| Compound | System | Theory | Remark | Result |
|---|---|---|---|---|
| reaction AlH(N(CH3)2)2* → Al(N(CH3)2)2* + H* on Al-terminated NiAl(100) | - | r²SCAN+rVV10//rev-vdW-DF2 | the same calculation in rev-vdW-DF2 missed its lab check | intrinsic activation energy of the surface step, from the adsorbed reactant 0.53 eV; transition-state energy referenced to the vapour-phase reactant -3.17 eV |
| reaction Hf(CH3O)(MeCp)2(CH3)* → Hf(CH3O)(MeCp)(CH3)* + (MeCp)* on Hf/N-terminated HfN(100) | - | RPBE//rev-vdW-DF2 | only an estimate, as no saddle converged; the reactant is unbound in this method, so this means little | intrinsic activation energy of the surface step, from the adsorbed reactant 0.24 eV |
| dissociation of adsorbed SiH3CH3 into adsorbed CH3 and SiH3 on the Si-terminated (111) surface of C54 TiSi2 carrying 3.7 N(CH3)2 per nm² | 1.36 nm² cell | RPBE//rev-vdW-DF2 | the layer rearranges into a higher form than its reference, and a lower one may exist; the reactant is unbound in this method, so this means little | intrinsic activation energy of the surface step, from the adsorbed reactant 2.41 eV |
| reaction Ru(acac)2(CO)2* → Ru(acac)(CO)2* + acac* on Al-terminated RuAl(100) precovered with 14.9 Al per nm² | 1.61 nm² cell, acac: acetylacetonate | RPBE//rev-vdW-DF2 | the program warned about an electronic state; an adsorbed state may be short-lived; the layer is metastable; DFT didn't follow the whole path; the reactant is unbound in this method, so this means little | intrinsic activation energy of the surface step, from the adsorbed reactant 0.17 eV |
| Mo(CH2CHCH2)(CO)2(ads) → Mo(CO)2(ads) + CH2CHCH2(ads) on Mo(111) | - | r²SCAN+rVV10//rev-vdW-DF2 | the same calculation in rev-vdW-DF2 missed its lab check; the barrier may be far too high, as the path may not begin at the reactant's lowest pose | intrinsic activation energy of the surface step, from the adsorbed reactant 0.71 eV |
| reaction Cu(hfac)(vtms)* → Cu(CF3C(O)CC(CF3)O)(vtms)* + H* on Al-terminated θ-CuAl2(001) precovered with 13.7 H per nm² | 1.83 nm² cell, hfac: hexafluoroacetylacetonate, vtms: vinyltrimethylsilane, SiC5H12 | rev-vdW-DF2 | this method missed its lab check on clean surfaces' barriers; the surface itself rearranges; the layer rearranges into a higher form than its reference, and a lower one may exist; it may split as it lands; the barrier may be far too high, as the path may not begin at the reactant's lowest pose; may include a further rebuilding of the surface | intrinsic activation energy of the surface step, from the adsorbed reactant 3.14 eV |
| MoO2Br2(a) → MoO2Br(a) + Br(a) on Si-terminated Mo3Si(110) predosed to a coverage of 5.9 I atoms/nm² | 1.35 nm² cell | rev-vdW-DF2 | this method missed its lab check on clean surfaces' barriers; the layer rearranges into a higher form than its reference, and a lower one may exist; the barrier may be far too high, as the path may not begin at the reactant's lowest pose; only an estimate, as no saddle converged | intrinsic activation energy of the surface step, from the adsorbed reactant 0.38 eV |
| elementary step O2* → 2O* on Rh(211) in the presence of 1.7 acac* per nm² | 1.78 nm² cell, acac: acetylacetonate | optB88-vdW//rev-vdW-DF2 | the same calculation in rev-vdW-DF2 missed its lab check on clean surfaces' barriers; an adsorbed state may be short-lived | intrinsic activation energy of the surface step, from the adsorbed reactant 0.16 eV |
| the reaction Ni(iPr-amd)2* → Ni(CH3CH(CH3)NC(CH2)NCH(CH3)CH3)(iPr-amd)* + H* on Ni/Si-terminated NiSi(111) precovered with 0.6 iPr-amd per nm² | 1.54 nm² cell, iPr-amd: N,N'-diisopropylacetamidinate | rev-vdW-DF2 | this method missed its lab check on clean surfaces' barriers; the surface itself rearranges | intrinsic activation energy of the surface step, from the adsorbed reactant 1.61 eV |
| bond-breaking step CH2CCH* → CH2C* + CH* on the Mo/Si-terminated (110) slab of tetragonal MoSi2 | - | RPBE//rev-vdW-DF2 | - | intrinsic activation energy of the surface step, from the adsorbed reactant 1.23 eV |
| the reaction Ru(cyclo[CH2CHCHCHCHCH])(PhEt)* → Ru(PhEt)* + cyclo[CH2CHCHCHCHCH]* on Ru(10-11) | PhEt: ethylbenzene | rev-vdW-DF2 | this method missed its lab check; an adsorbate's ring lies on the surface, and has nearly left its metal; the saddle is mainly another motion than the bond's breaking | intrinsic activation energy of the surface step, from the adsorbed reactant 0.26 eV |
| Ir(hfac)(CO)2* → Ir(CF3C(O)CC(CF3)O)(CO)2* + H* on Ir(111) at 6.2 CH3 per nm² precoverage | 1.61 nm² cell, hfac: hexafluoroacetylacetonate | optB88-vdW//rev-vdW-DF2 | the same calculation in rev-vdW-DF2 missed its lab check on clean surfaces' barriers; the barrier may be too high, as the path starts above the reactants' lowest state | intrinsic activation energy of the surface step, from the adsorbed reactant 2.52 eV; transition-state energy referenced to the vapour-phase reactant 0.72 eV; transition-state energy relative to that on the clean surface, both referenced to the gas phase 2.38 eV |